Computed values

The (100) face of TlPbBr3 in Cmcm, No. 63 (t_film = 8.7 Å) was studied in LDA, where its calculated Eg equals 2.78 eV.

KHfO3 in C2/c, No. 15 was studied in HSE06, where its calculated Eg equals 5.52 eV.

Within r2SCAN+SOC, the (100) face of Y2ZrP3 in I4/mmm, No. 139 (t_film = 9.7 Å) is found to have a calculated Eg of 0.00 eV.

SrRuFeO6 in P312, No. 149 was studied in HSE06, where its calculated Eg equals 1.70 eV.

Sn2Pb3SeTe4 in I4/mmm, No. 139 was studied in mBEEF, where its calculated Eg equals 0.24 eV.

KRbZrCl4Br2 in I-4, No. 82 was studied in MS2, where its calculated Eg equals 3.73 eV.

Within r2SCAN, the (001) face of barium metasilicate in P212121, No. 19 (t_film = 18.7 Å) is found to have a calculated Eg of 4.64 eV.

Within r2SCAN, ordered NiBr1.5Cl0.5 in P1, No. 1 is found to have a calculated Eg of 0.20 eV.